Calculated properties

OsGaO<sub>4</sub> (P2<sub>1</sub>/c, no. 14) was studied in MACE-MPA-0 (machine-learned potential) (remark: without LO-TO splitting), where its top optical phonon equals 658 cm-1.

Within MACE-MPA-0 (machine-learned potential), Nb<sub>4</sub>W<sub>3</sub>Mo<sub>2</sub> (P-3m1, no. 164) (remark: without LO-TO splitting) is found to have a top optical phonon of 237 cm-1.

C6H8O2 (C2/c) was studied in r²SCAN+D3(BJ) (remark: without LO-TO splitting), where its top optical phonon equals 3190 cm-1.

CsTl<sub>2</sub>TaSe<sub>4</sub> (I-42m, no. 121) was studied in r²SCAN (remark: without LO-TO splitting), where its top optical phonon equals 274 cm-1.